Simulation summary

According to r2SCAN+D3(BJ), rhombohedral SrBi2O4 (R-3m, #166) has an orientationally averaged effective hole mass (harmonic average) of 1.547 m0. At the DFT (PBEsol) level, cubic K4I3Cl (Pm-3m, #221) shows an orientationally averaged effective hole mass (harmonic average) of 1.016 m0, a shear modulus (VRH average) of 6.81 GPa, a Young's modulus E in the Hill approximation of 17.50 GPa, a largest normal-mode wavenumber at the simulation cell's Brillouin-zone center of 128.6 cm-1, a KCl–KI mixing energy (Fm-3m endmembers as reference) of 33.78 meV atom⁻¹ and a polycrystalline Poisson's ratio ν (Hill average) of 0.284. According to GAM, trigonal Ga2AlAs3 (P31m, #157) has an orientationally averaged effective hole mass (harmonic average) of 0.167 m0. At the r2SCAN+D4 level, In3Ga3Se4Te2 (Cm) shows an orientationally averaged effective hole mass (harmonic average) of 0.273 m0. At the DFT (PBEsol) level, monoclinic ZnCd7S8 (Cm, #8) shows an orientationally averaged effective hole mass (harmonic average) of 0.325 m0 and a ZnS–CdS mixing energy (P63mc endmembers as reference) of 9.700 meV atom⁻¹. At the MS1 level, tetragonal SrGa2S4 (I422, #97) shows an orientationally averaged effective hole mass (harmonic average) of 0.920 m0. According to DFT-LDA, rhombohedral KScSeTe (R3m, #160) has an orientationally averaged effective hole mass (harmonic average) of 0.308 m0. According to HLE16, triclinic InAlGa2P2Sb2 (P1, #1) has an orientationally averaged effective hole mass (harmonic average) of 0.186 m0.